At the rigid-ion Morse (force field) level, Mg2GeO4 (space group Pbam) shows a lowest optical phonon at the zone centre (negative if imaginary) of 111.2 cm⁻¹. At the r²SCAN level, In substituting for Sr in double perovskite Sr2AlTaO6 (space group Fm-3m) (12.5% In) shows a calculated widest gap near the Fermi level of 2.145 eV and a calculated gap between filled and empty levels of 0.476 eV. According to r²SCAN, chalcopyrite CuInS2 (space group I-42d) has a lattice constant a of 5.521 Å and a lattice constant c of 11.13 Å. Experiment gives it a = 5.523, c = 11.12 Å. According to DFT-LDA, a bismuth-on-antimony substitution (BiSb) in rhombohedral Ag3SbSe3 (space group R-3, no. 148) (substituted fraction x = 1/4) has a calculated widest gap near the Fermi level of 0.470 eV and a calculated gap between filled and empty levels of 0.470 eV. At the r²SCAN level, HfNbMn2 (space group Fm-3m) shows a density of states within about 0.2 eV of the Fermi level of 0.614 states/eV per atom, a mean Fermi velocity of 4.653 10⁵ m/s, a spin polarisation near the Fermi level of -50.03 % and a largest spin moment on one atom of 0.540 μB. According to r2SCAN+D3(BJ)-ATM, Ta substituting for Nb (site 2 of 2) in BiNbO4 (space group P-1) (1 in 4) has a substitution energy of -0.70 eV. At the GGA-PBEsol level, the (100) surface of Y2ZrCo2 (space group Immm) (5.6 Å film) shows a surface energy of 1.67 J/m². At the HSE level, a thin film exposing the (0001) face of Nb5Ta2 (~13 Å slab cut parallel to the {111} planes of the cubic parent structure) shows a work function of 3.84 eV. At the GGA-PBEsol level, monoclinic AgInTe3Zn (space group Cm, no. 8) shows a bulk modulus of 47 GPa. According to r²SCAN, trigonal CoFe2 (space group P-3m1, no. 164) has a volume of 11.5 Å³ per atom. At the GGA-PBEsol level, the neutral tellurium vacancy (VTe) (next to 4 Zn) in trigonal Cd4S5Te3Zn4 (space group P3m1, no. 156) (48-atom cell, μ_i = μ_i(pure element)) shows a defect formation energy of 3.03 eV. At the HSE level, hexagonal AsNaRb2 (space group P63/mmc, no. 194) shows an energy of formation of -0.37 eV per atom. At the r2SCAN+D3(BJ)-ATM level, the (010) surface of Rb4Hg2O (space group C2/m) (8.5 Å film) (remark: doubtful: the cells may differ in a second way, such as a distortion that only some of them made, so their differences needn't come from the stated change) shows a calculated smallest direct gap of 0.223 eV. According to DFT-LDA, orthorhombic Bi2CaO4 (space group Fdd2, no. 43) has a calculated band gap of 1.13 eV. At the r2SCAN+D3(BJ)-ATM+SOC level, cubic Ca2Rh (111) (space group Fm-3m, no. 225) (15.7 Å thick film) shows a work function of 2.60 eV. At the HSE level, monoclinic Au2Sn2Sr3 (space group C2/m, no. 12) shows a calculated band gap of 0.00 eV.